* cubic molybdenum (Mo) [Im-3m], pair of substitutional aluminum atoms on the Mo sublattice, 108-site supercell, pair separation 4.46 Å, lattice-site separation 4.46 Å, 2 common host neighbors: r²SCAN change in the relaxation volume on pairing 0.0 Å³, largest displacement of a host atom 0.06 Å, Bader charge of Al 1.04 e, shortest Al-Mo distance 2.76 Å, displacement of Al off the lattice site 0.00 Å
* As on the Si site at the (103)[010] symmetric tilt grain boundary in C11b MoSi2, A = 0.99 nm² per solute: RPBE (remark: not checked against measurements) segregation energy from a substitutional site in bulk MoSi2 (negative if bound) (most stable site) -0.10 eV
* bare, unpassivated NiSi(010) (space group No. 62, Pnma setting, b shortest), C atom (in CH2F; bonded to 2 H and F, and to Si of the surface) of reacted CH2F2 (split into CH2F (on Si) and F (on Si)), θ = 0.89 nm⁻²: PBEsol ΔSCF on r2SCAN+rVV10 geometries (remark: not checked against measurements; the thin slab distorts; the surface is metastable, as it has a lower form; other products may be lower) core-level C 1s binding-energy shift (relative to C bonded to 2 H and 2 F in gaseous CH2F2, after adding the adsorbate-free surface's work function) -6.01 eV
* Ta(NH3)F4* decomposition to TaF4* and NH3* over the N-terminated (10-11) facet of epsilon-TaN: optB88-vdW//rev-vdW-DF2 (remark: the same calculation in rev-vdW-DF2 missed its lab check; the barrier may be too low, as DFT didn't follow the whole path) activation barrier from the adsorbed reactant 0.68 eV
* a-HfO2 surface after ligand exchange of 5.0 OH/nm² by Br, starting from 6.7 OH/nm², 1.20 nm² surface cell: rev-vdW-DF2//r2SCAN+rVV10 (remark: a rebuilt layer, which a real surface needn't reach; one patch of a glass that a learned potential made) shift of the vacuum level from the unmodified surface (against the potential deep in the slab) 1.86 eV
* 4-layer stack of InSe in AbbA BccB AbbA BccB stacking, stacking order: bottom → top, anions: uppercase, doping: symmetric dual gate, carrier temperature: 300 K, geometry: fixed: LDA (remark: not checked against measurements) share of the carriers on layer 1 from the bottom with 0.3×10¹³ electrons per cm² 0.23, share of the carriers on layer 2 from the bottom with 0.3×10¹³ electrons per cm² 0.28, share of the carriers on layer 3 from the bottom with 0.3×10¹³ electrons per cm² 0.26, share of the carriers on layer 4 from the bottom with 0.3×10¹³ electrons per cm² 0.23, share of the carriers on layer 1 from the bottom with 1×10¹³ electrons per cm² 0.23, share of the carriers on layer 2 from the bottom with 1×10¹³ electrons per cm² 0.28
* 2D GeSe (monolayer, SnS prototype), at +1% biaxial strain, in a form with the polar displacement turned along the zigzag axis, on the polar form's lattice: r²SCAN (remark: not checked against measurements) energy relative to the polar form 746.25 meV per 4-atom cell
* an isolated pair of neutral P and Ba atoms, lowest electronic state found, relative to the separate atoms: scalar-relativistic PBE0 (remark: not checked against measurements) interaction energy (1.2 Å apart) 75.88 eV, interaction energy (1.3 Å apart) 51.10 eV, interaction energy (1.4 Å apart) 33.63 eV, interaction energy (1.5 Å apart) 21.83 eV, interaction energy (1.6 Å apart) 13.93 eV, interaction energy (1.8 Å apart) 4.922 eV
* process H2O2 + GeHF(GeH3)2 → H2O + GeHF(GeH3)(OGeH3) in the aqueous phase, 1 M undissociated species in pure water, implicit solvent only: PBE0-D3(BJ)/SMD//B3LYP-D4 (remark: checked against only a few measurements) Gibbs energy of reaction at 25 °C -351.0 kJ/mol
* one germanium atom incorporated on the molybdenum sublattice of Mo3Si at 0.6 Å below the silicon-terminated (110) face: BEEF-vdW on rescaled rev-vdW-DF2 geometries (remark: the same calculation in rev-vdW-DF2 missed its lab check on pure metals) substitution energy (Ge taken from solid Ge, Mo returned to solid Mo) 1.04 eV, segregation energy (from the like site 4.1 Å deep, negative if this site is favored) -0.69 eV
* amorphous multicomponent oxide with In, Ga and Zn cations in a mole ratio of 3:1:2, O atom (bonded to 3 In and 1 Zn; 2.52 Å from the defect) at an O vacancy (charge +2; the missing O was bonded to 3 In and 1 Ga; nearest metals Ga at 2.2 Å, In at 2.3 Å, In at 2.4 Å, In at 2.5 Å and Zn at 3.2 Å): r²SCAN (remark: not checked against measurements; a learned potential made the glass; without the cell's charged background, about 0.2 eV higher per unit of positive charge; with the core hole its sign may differ) initial-state O 1s binding-energy shift (relative to its element's mean in the defect-free film) 0.24 eV, initial-state O 1s binding-energy shift (relative to the same atom without the defect) 0.64 eV
* amorphous oxide of In and Zn in the atomic ratio 1:1, O atom (bonded to 3 In and 1 Zn at 1.89 to 2.39 Å), sample 4, generated by quenching, no defect introduced: HSE06 on r2SCAN geometries (remark: such values missed their lab check; a learned potential made the glass) quadrupole coupling C_Q of ¹⁷O 2.51 MHz